Simulation summary

r2SCAN shifted to the HSE06 gap run on Na2PbTeO6 (Pnn2) finished: refractive index at long wavelengths = 1.94, electronic permittivity = 3.77, refractive index at 589 nm = 2.01, birefringence at long wavelengths = 0.062, birefringence at 589 nm = 0.064, onset of direct absorption at 1 per μm = 3.31 eV